Computed values

unmodified copper (110), ordered monolayer of the thiol C18H38S (R-SH → RS* + ½ H2, R = octadecyl)
functional: BEEF-vdW on rev-vdW-DF2 geometries
remark: this kind of calculation missed its lab check; without the metal adatoms that real thiolates bind
surface coverage that minimizes the energy per molecule (out of 3.72, 4.46 and 5.58): 3.72 molecules/nm²

(001) face of bare monoclinic WO3, ordered monolayer of the carboxylic acid C12H22O2 (R-COOH → RCOO* + H*, R = undec-10-enyl, H* on a surface anion)
functional: r2SCAN+rVV10 on rev-vdW-DF2 geometries
remark: this kind of calculation missed its lab check; at one density or more, protons moved, so the layer isn't quite the equation's product
packing density with the lower energy per molecule (1.84 vs. 3.69): 3.69 molecules/nm²

unmodified aluminum (111), ordered monolayer of the thiol C10H5F17S (R-SH → RS* + ½ H2, R = 1H,1H,2H,2H-perfluorodecyl)
functional: optB88-vdW on rev-vdW-DF2 geometries
remark: this kind of calculation missed its lab check
surface coverage that minimizes the energy per molecule (out of 2.42, 2.9 and 3.63): 3.63 molecules/nm²

unmodified platinum (111), ordered monolayer of the thiol C2H6S (R-SH → RS* + ½ H2, R = ethyl)
functional: BEEF-vdW on rev-vdW-DF2 geometries
remark: this kind of calculation missed its lab check
surface coverage that minimizes the energy per molecule (out of 3.75, 4.28 and 5): 3.75 molecules/nm²

bare rutile GeO2(110), ordered monolayer of C6H6O (R-OH → RO* + H*, R = phenyl, H* on a surface anion)
functional: BEEF-vdW on rev-vdW-DF2 geometries
remark: this kind of calculation missed its lab check; sensitive to the slab's thickness; at one density or more, protons moved, so the layer isn't quite the equation's product
surface coverage that minimizes the energy per molecule (out of 2.8, 3.74 and 4.2): 2.80 molecules/nm²

bare Ag(111), ordered monolayer of the carboxylic acid C7H6O2 (R-COOH → RCOO* + ½ H2, R = phenyl)
functional: rev-vdW-DF2
remark: this kind of calculation missed its lab check
surface coverage that minimizes the energy per molecule (out of 3.47, 3.97 and 4.63): 4.63 molecules/nm²

unmodified tantalum (110), ordered monolayer of the alkyne C14H26 (R-C≡CH → RCC* + ½ H2, R = dodecyl)
functional: optB88-vdW on rev-vdW-DF2 geometries
remark: this kind of calculation missed its lab check
surface coverage that minimizes the energy per molecule (out of 3.72, 4.35 and 5.21): 3.72 molecules/nm²

unmodified nickel (111), ordered monolayer of the thiol C6H6S (R-SH → RS* + ½ H2, R = phenyl)
functional: optB88-vdW on rev-vdW-DF2 geometries
remark: this kind of calculation missed its lab check; at one density or more, a ring has leant over, and binds through its carbons
surface coverage that minimizes the energy per molecule (out of 3.21, 3.85 and 4.81): 4.81 molecules/nm²

unmodified iridium (111), ordered monolayer of the carboxylic acid C12H24O3 (R-COOH → RCOO* + ½ H2, R = 11-hydroxyundecyl)
functional: optB88-vdW on rev-vdW-DF2 geometries
remark: this kind of calculation missed its lab check
surface coverage that minimizes the energy per molecule (out of 3.93, 4.49 and 5.24): 4.49 molecules/nm²

clean MgO(100), ordered monolayer of the amine C12H27N (R-NH2 → RNH2*, R = dodecyl)
functional: optB88-vdW on rev-vdW-DF2 geometries
remark: this kind of calculation missed its lab check
surface coverage that minimizes the energy per molecule (out of 3.25, 3.79 and 4.55): 4.55 molecules/nm²

bare TiN(100), ordered monolayer of the carboxylic acid C12H25NO2 (R-COOH → RCOO* + ½ H2, R = 11-aminoundecyl)
functional: rev-vdW-DF2
remark: this kind of calculation missed its lab check
surface coverage that minimizes the energy per molecule (out of 3.2, 3.74 and 4.48): 4.48 molecules/nm²

clean GaN(10-10), ordered monolayer of the thiol C12H23F3S (R-SH → RS* + H*, R = 12,12,12-trifluorododecyl, H* on a surface anion)
functional: optB88-vdW on rev-vdW-DF2 geometries
remark: this kind of calculation missed its lab check
surface coverage that minimizes the energy per molecule (out of 2.43, 3.04 and 4.06): 3.04 molecules/nm²